Simulation summary

formula & symmetry & method & remark & average electron effective mass [m₀] \\
\hline
CuYGeS4 & I-4 & DFT (r2SCAN) & doubtful: it relaxed to a cell whose proportions differ from the given one's by over 8% & 2.20 \\
ZnCd4S4Te & I-4 & mBEEF & - & 0.16 \\